Al$_4$In$_2$PAs$_5$ (#6)
functional: WC
remark: doubtful: it includes the strain energy of another functional's geometry
enthalpy of mixing ΔH$_{mix}$ from the Pm end members In$_6$PAs$_5$ and Al$_6$PAs$_5$: 11.31 meV per atom